Compound  Symmetry  Case  Theory  Remark  Calculated band gap [eV]  experimental value
Cu2 Lu2 Pb1 S6 Sr1  Amm2  uniaxial strain ∥ [100]: -0.75%  DFT-HSE06  -  2.6  -
Hg1 Se1 Te4 Zn4  Cm  at 1.5 GPa  DFT-r2SCAN  -  1.0  -
Bi2STeH2  P-3m1  -  DFT-HSE06  -  0.0  -
MoWSb3  Cm  at 4 GPa  DFT-r2SCAN  -  0.0  -
lanthanum copper oxide (La2Cu2O5)  Pbam  +1.6% biaxial strain parallel to (100), zero out-of-plane strain  r²SCAN+SOC  -  0.0  -
hexagonal mercury oxide  -  under biaxial strain of +1.5% in the (10-10) plane  rev-vdW-DF2  -  1.1  unstrained HgO (montroydite, Pnma): band gap 1.9 eV
SrBaBi intermetallic  I4/mmm  -  optB88-vdW  -  0.0  -
Ba1 Ga1 O8 P2  C2/m  -  DFT (LDA)  -  0.0  -
scandium(III) chloride  P63/m  -  DFT-HSE06  -  4.6  -
IrAl3  P63/mmc  -  HSE03  -  0.0  -
SiBiSe3  R-3  -  HSE06+D3  doubtful: two programs disagree under rev-vdW-DF2  1.5  -
cesium tantalum iodide (CsTaI6)  C2/m  -  DFT-PBEsol  -  0.7  -
C3 Ge1 Si2  Cm  +1.6% biaxial strain parallel to (100), zero out-of-plane strain  DFT-PBEsol  -  1.6  -
Mo6CoMn2Ni3  P4mm  -  MGGAC  -  0.0  -
Ba1 Ca1 Ga1 O6 Ru1  F-43m  -  DFT-HSE06  not the ground state  2.1  -
Pt5Ti2Al7 intermetallic  Cmmm  -  DFT-PBEsol  -  0.0  -
Pt3AuSn8 intermetallic  R-3  -  DFT-PBEsol  -  0.0  -
yttrium copper sulfide (YCuS2)  C2/m  -  HSE12s  -  2.7  -
Pu2SOH2  P-4m2  -  DFT-PBEsol  -  0.0  -
WIrCo2  Cmcm  +1.6% biaxial strain in the (010) plane  DFT-PBEsol  -  0.0  -
In4Al3P5As2  R3m  +3% uniaxial strain along [11-20], other dimensions held  DFT-HSE06  -  1.5  -
Ca3NbAu4 intermetallic  P4/mmm  -  HISS  -  0.0  -
Ga1 In1 N1 Sb1  P3m1  -  DFT (LDA)  -  0.0  -
wurtzite cadmium(II) selenide  P63mc  uniaxial strain ∥ [1-100]: +2.4%  DFT-HSE06  -  1.5  unstrained CdSe (P63mc): band gap 1.7 eV (bulk)